At the PBEsol level, Zn3SSe2 in Cmc21 shows a hole effective mass (harmonic mean over directions) of 0.323 m0. According to PBEsol, Al4PAs3 in Cm (-1.5% biaxial strain in the (001) plane) has a hole effective mass (harmonic mean over directions) of 0.343 m0, a strain energy E_s of 4.327 meV per atom and an average of the two in-plane principal stresses (tension taken as positive) of -2.067 GPa. At the r2SCAN level, Zn2SeTe in P3m1 shows a hole effective mass (harmonic mean over directions) of 0.277 m0. According to PBEsol, the sodium tin tungsten oxide Na2SnWO6 in R-3 has a hole effective mass (harmonic mean over directions) of 3.029 m0. At the LDA level, K6Si2O7 in P21/c (+1.6% uniaxial strain along [010]) (remark: doubtful) shows a hole effective mass (harmonic mean over directions) of 8.236 m0. According to PBE, zabuyelite (Li2CO3) in C2/c (-2.25% biaxial strain in the (100) plane) (remark: doubtful) has a hole effective mass (harmonic mean over directions) of 5.292 m0. At the PBEsol level, Si2GeO6 in C222 (remark: doubtful) shows a hole effective mass (harmonic mean over directions) of 3.016 m0. According to PBE, the barium aluminum arsenide Ba3AlAs3 in Cmce has a hole effective mass (harmonic mean over directions) of 0.799 m0. According to TPSS, SnSi5C6 in P3m1 (-0.8% biaxial strain in the (0001) plane) has a hole effective mass (harmonic mean over directions) of 0.592 m0. At the revPBE+D3(BJ) level, Si3CO8 in Cmmm shows a hole effective mass (harmonic mean over directions) of 1.423 m0. At the LDA level, the barium zinc bismuth antimonide Ba2ZnBiSb in Ima2 (+2.4% biaxial strain in the (100) plane) shows a hole effective mass (harmonic mean over directions) of 0.189 m0, a strain energy E_s of 10.72 meV per atom and an average of the two in-plane principal stresses (tension taken as positive) of 1.973 GPa. At the rSCAN level, the magnesium titanium oxide MgTiO3 in C2/m (+2% biaxial strain in the (001) plane) shows a hole effective mass (harmonic mean over directions) of 2.706 m0. According to PBE, Li2MgSb2O7 in I4/mmm (remark: doubtful) has a hole effective mass (harmonic mean over directions) of 2.148 m0. According to LDA, SnGe4STe4 in R3m (remark: doubtful) has a hole effective mass (harmonic mean over directions) of 0.186 m0. At the PBEsol+D3 level, Mg2CdZn3O6 in P3m1 (+2% biaxial strain in the (11-20) plane, other dimensions held) shows a hole effective mass (harmonic mean over directions) of 1.115 m0, a strain energy E_s of 9.319 meV per atom and an average of the two in-plane principal stresses (tension taken as positive) of 7.094 GPa. At the LDA level, MgCdHf2O6 in R3 shows a hole effective mass (harmonic mean over directions) of 1.432 m0. According to GFN1-xTB (tight binding), β-Si3N4 in P63/m (+1% biaxial strain in the (10-10) plane) has a hole effective mass (harmonic mean over directions) of 1.671 m0, a strain energy E_s of 2.413 meV per atom and an average of the two in-plane principal stresses (tension taken as positive) of 3.383 GPa. According to rev-vdW-DF2, the sodium lithium oxide NaLi7O4 in Cm (remark: doubtful) has a hole effective mass (harmonic mean over directions) of 2.916 m0. According to PBE, Zr2N2O in I4/mmm (remark: doubtful) has a hole effective mass (harmonic mean over directions) of 0.756 m0. According to PBE, the indium gallium aluminum antimonide InGa2Al2Sb5 in Cm (remark: doubtful: the gap is so narrow that the bands may be inverted) has a hole effective mass (harmonic mean over directions) of 0.047 m0. According to r²SCAN+rVV10, Sn3SiO8 in Pmmm (+1% biaxial strain in the (010) plane) has a hole effective mass (harmonic mean over directions) of 1.986 m0. According to PBE, KScZr2O6 in P4/mmm (remark: doubtful) has a hole effective mass (harmonic mean over directions) of 1.279 m0. According to PBEsol, ilmenite-type MgGeO3 in R-3 has a hole effective mass (harmonic mean over directions) of 1.998 m0. According to PBE, the barium strontium hafnium oxide BaSrHf2O6 in Fm-3m (remark: doubtful) has a hole effective mass (harmonic mean over directions) of 1.268 m0. At the r2SCAN level, a 2D slab of WMoS2Te2 (+1% biaxial strain in its plane) shows a hole effective mass (harmonic mean over directions) of 0.490 m0, a strain energy E_s of 2.441 meV per atom and an avg. in-plane σ_2D (tension > 0) of 1.262 N/m. According to r2SCAN, Hg2BrI in I4mm (+2% biaxial strain in the (110) plane) has a hole effective mass (harmonic mean over directions) of 1.093 m0, a strain energy E_s of 5.024 meV per atom and an average of the two in-plane principal stresses (tension taken as positive) of 1.093 GPa. At the MS2 level, CsCl-type TlI in Pm-3m (remark: doubtful) shows a hole effective mass (harmonic mean over directions) of 0.342 m0. At the PBE level, the strontium titanium tin oxide Sr3Ti2SnO9 in P4/mmm (-1.2% uniaxial strain along [100]) (remark: doubtful) shows a hole effective mass (harmonic mean over directions) of 1.184 m0. At the LDA level, As2S3 in P-1 (-0.75% uniaxial strain along [100]) shows a hole effective mass (harmonic mean over directions) of 1.185 m0. At the rSCAN level, the lithium gold chloride LiAuCl2 in P3m1 (remark: doubtful) shows a hole effective mass (harmonic mean over directions) of 3.671 m0. According to PBE, AgMgHBr2 in Pmmm has a hole effective mass (harmonic mean over directions) of 0.924 m0. At the r2SCAN level, Mg2HfZrO6 in P4/mmm (remark: doubtful) shows a hole effective mass (harmonic mean over directions) of 1.597 m0.